compound	space group	case	functional	remark	shear modulus (at small strain) [GPa]
La2 O3	P-3m1	A-type structure, in shear on (11-20) along [0001], other stresses relaxed	DFT-r2SCAN	the indices depend on the axes' setting, which may be turned 180° about c from the usual one	40
GaN	P63mc	wurtzite structure, in shear on (10-10) along [0001], other stresses relaxed	DFT-r2SCAN	-	97